| compound | functional | volumetric elastic modulus [GPa] | static relative permittivity | ρ [g/cm3] |
|---|---|---|---|---|
| cancrinite-type SiGeO₄ containing 12 CF₂ bridges | The DFT code (rVV10) | 35.1 | 4.00 | 2.57 |